Computed values

formula  space group  system  theory  remark  result  expt.
Ag2CaS2  P-3m1, #164  at 10 GPa  r²SCAN  -  hole effective mass mh* harmonically averaged over directions 0.491 m0; median of the energy distribution of optical transitions 5.881 eV  -
CdAl2Se4  I-4  on the lattice of CdAl2S4  LDA  -  hole effective mass mh* harmonically averaged over directions 0.315 m0  -
ZnPtC4N4  P4_2/mcm, #132  at 3 GPa  MS2  -  hole effective mass mh* harmonically averaged over directions 7.706 m0  -
Al3In4PAs6  R3m, #160  -  LDA  -  hole effective mass mh* harmonically averaged over directions 0.094 m0  -
wurtzite GaP  P63mc  -  SCAN  -  hole effective mass mh* harmonically averaged over directions 0.273 m0  GaP (F-43m): hole mass = 0.5 m_e (298 K)
Ga2TeSe4  I4/m, #87  +2% axial strain along [001] at fixed cross-section  SCAN+rVV10  -  hole effective mass mh* harmonically averaged over directions 1.055 m0; energy difference ΔE with respect to the unstrained lattice 2.869 meV/atom; applied uniaxial stress (σ > 0 for tension) 1.739 GPa  -
In2Se3S2  Cm  -  r2SCAN+D3(BJ)  doubtful  hole effective mass mh* harmonically averaged over directions 0.685 m0  -
CSe2  P42/mnm  -  rVV10  doubtful  hole effective mass mh* harmonically averaged over directions 0.960 m0  -
SnBrI  Pnma, #62  (001)-plane biaxial strain: +1%  LDA  -  hole effective mass mh* harmonically averaged over directions 0.565 m0  -
o-HfO2  Pca2_1, #29  -2.25% axial strain along [001] at fixed cross-section  mBJ  -  hole effective mass mh* harmonically averaged over directions 2.101 m0  -
HgNaN3O6  R3, #146  -  GGA-PBEsol  doubtful  hole effective mass mh* harmonically averaged over directions 2.067 m0  -
Pb3O4  Pbam  +1% biaxial strain in the (001) plane, other dimensions held  r²SCAN  -  hole effective mass mh* harmonically averaged over directions 0.596 m0; energy difference ΔE with respect to the unstrained lattice 0.924 meV/atom; average in-plane stress (tensile positive) 0.836 GPa  -
ZrTi2Pt3Si3  P3m1  +2% biaxial strain in the (0001) plane, other dimensions held  HLE16  -  hole effective mass mh* harmonically averaged over directions 0.741 m0  -
Ge  P43212  +1% biaxial strain in the (001) plane  GFN1-xTB (tight binding)  -  hole effective mass mh* harmonically averaged over directions 0.208 m0; energy difference ΔE with respect to the unstrained lattice 1.943 meV/atom; average in-plane stress (tensile positive) 1.369 GPa  unstrained Ge (diamond, Fd-3m): hole mass = 0.34 m_e (300 K, density-of-states)
C18H14O2Te2  P-1  -  r2SCAN+D3(BJ)  doubtful  hole effective mass mh* harmonically averaged over directions 0.694 m0  -
Al3Ga2In2Sb7  R3m, #160  -  TASK  -  hole effective mass mh* harmonically averaged over directions 0.146 m0; median of the energy distribution of optical transitions 4.248 eV  -